Computed values

Calculations on Ga2GeTe (I-42d, tetragonal) (evaluated at temperature T = 300 K) with r2SCAN+rVV10 yield a third- to second-order force ratio F3/F2 in percent at classical thermal displacements of 18, a percent 4-phonon contribution to τ⁻¹ of heat-carrying phonons of 11 and a percent of lattice heat conduction due to interband phonon tunneling of 1.

With r²SCAN, we obtain for CsDyMo2O8 (P2/c) (at 600 K) a third- to second-order force ratio F3/F2 in percent at classical thermal displacements of 20, a percent 4-phonon contribution to τ⁻¹ of heat-carrying phonons of 26 and a percent of lattice heat conduction due to interband phonon tunneling of 53.

Calculations on MnSSeZn (R3m, rhombohedral) (evaluated at temperature T = 300 K) with r²SCAN yield a third- to second-order force ratio F3/F2 in percent at classical thermal displacements of 22, a percent 4-phonon contribution to τ⁻¹ of heat-carrying phonons of 16 and a percent of lattice heat conduction due to interband phonon tunneling of 1.

Calculations on MnO6Y2Zn (P21/c, monoclinic) (evaluated at temperature T = 300 K) with r2SCAN+U yield a third- to second-order force ratio F3/F2 in percent at classical thermal displacements of 14, a percent 4-phonon contribution to τ⁻¹ of heat-carrying phonons of 7 and a percent of lattice heat conduction due to interband phonon tunneling of 10.

With r2SCAN+U, we obtain for Mn2ZrGe4O12 (P4/nbm) (at 300 K) a third- to second-order force ratio F3/F2 in percent at classical thermal displacements of 14, a percent 4-phonon contribution to τ⁻¹ of heat-carrying phonons of 6 and a percent of lattice heat conduction due to interband phonon tunneling of 16.

Calculations on CaSe6Sr5 (C2/m, monoclinic) (evaluated at temperature T = 300 K) with r2SCAN+rVV10 yield a third- to second-order force ratio F3/F2 in percent at classical thermal displacements of 18 and a percent 4-phonon contribution to τ⁻¹ of heat-carrying phonons of 12.

Calculations on Al23V4 (P63/mmc, hexagonal) (evaluated at temperature T = 300 K) with r²SCAN yield a third- to second-order force ratio F3/F2 in percent at classical thermal displacements of 15, a percent 4-phonon contribution to τ⁻¹ of heat-carrying phonons of 5 and a percent of lattice heat conduction due to interband phonon tunneling of 16.

With r2SCAN+U, we obtain for Mg2MnNbO6 (P1, triclinic) (evaluated at temperature T = 600 K) a third- to second-order force ratio F3/F2 in percent at classical thermal displacements of 21, a percent 4-phonon contribution to τ⁻¹ of heat-carrying phonons of 11 and a percent of lattice heat conduction due to interband phonon tunneling of 20.

With r²SCAN, we obtain for IrO6Sr3Y (R-3c, rhombohedral) (evaluated at temperature T = 600 K) a third- to second-order force ratio F3/F2 in percent at classical thermal displacements of 21, a percent 4-phonon contribution to τ⁻¹ of heat-carrying phonons of 10 and a percent of lattice heat conduction due to interband phonon tunneling of 19.

Calculations on CuF6GaRb (C2, monoclinic) (evaluated at temperature T = 300 K) with r²SCAN yield a third- to second-order force ratio F3/F2 in percent at classical thermal displacements of 21, a percent 4-phonon contribution to τ⁻¹ of heat-carrying phonons of 16 and a percent of lattice heat conduction due to interband phonon tunneling of 21.

Calculations on normal spinel Mg2O4Sn (Fd-3m, cubic) (evaluated at temperature T = 300 K) with r²SCAN yield a third- to second-order force ratio F3/F2 in percent at classical thermal displacements of 17, a percent 4-phonon contribution to τ⁻¹ of heat-carrying phonons of 3 and a percent of lattice heat conduction due to interband phonon tunneling of 4.

With r2SCAN+U, we obtain for NiO8P2SrZn (P-1, triclinic) (evaluated at temperature T = 300 K) a third- to second-order force ratio F3/F2 in percent at classical thermal displacements of 14, a percent 4-phonon contribution to τ⁻¹ of heat-carrying phonons of 10 and a percent of lattice heat conduction due to interband phonon tunneling of 12.

With r²SCAN, we obtain for epsilon-NiIn (P6/mmm) (at 300 K) a third- to second-order force ratio F3/F2 in percent at classical thermal displacements of 19, a percent 4-phonon contribution to τ⁻¹ of heat-carrying phonons of 8 and a percent of lattice heat conduction due to interband phonon tunneling of 3.

Calculations on Ag4Ni3O10Sb2 (C2/m, monoclinic) (evaluated at temperature T = 600 K) with r2SCAN+U yield a third- to second-order force ratio F3/F2 in percent at classical thermal displacements of 22, a percent 4-phonon contribution to τ⁻¹ of heat-carrying phonons of 19 and a percent of lattice heat conduction due to interband phonon tunneling of 8.

With r2SCAN+rVV10, we obtain for Ba2GaGeN (P21/m) (at 600 K) a third- to second-order force ratio F3/F2 in percent at classical thermal displacements of 29, a percent 4-phonon contribution to τ⁻¹ of heat-carrying phonons of 13 and a percent of lattice heat conduction due to interband phonon tunneling of 10.

Calculations on BaTe (Pm-3m, cubic) (evaluated at temperature T = 300 K) with r2SCAN+rVV10 yield a third- to second-order force ratio F3/F2 in percent at classical thermal displacements of 20, a percent 4-phonon contribution to τ⁻¹ of heat-carrying phonons of 17 and a percent of lattice heat conduction due to interband phonon tunneling of 5.